Simulation summary

1. amorphous SiO2 with 4.1 OH per nm², etch step (*O)Si(OH)3 + H2O(g) → *OH + Si(OH)4(g) (H2O breaking the last Si-O back bond, with a neighbouring group of the surface as the proton's relay; once the site has reacted with 1 H2O), at a site where one Si atom starts bonded to O at 1.61, O at 1.62, O at 1.63, O at 1.64 Å, 1.45 nm² cell: transition-state theory on ωB97M-V//r2SCAN+rVV10 with a CCSD(T) cluster correction (remark: r2SCAN+rVV10 missed its lab check on barriers; a higher saddle may lie on the way; one patch of a glass that a learned potential made; one site of one small amorphous model; the surface is metastable, as it has a lower form) log10 of the rate constant of crossing the barrier in s⁻¹ (from the adsorbed state, 25 °C) -12.4, log10 of the rate constant of crossing the barrier in s⁻¹ (from the adsorbed state, 250 °C) -2.0, log10 of the rate constant of crossing the barrier in s⁻¹ (from the adsorbed state, 600 °C) 3.5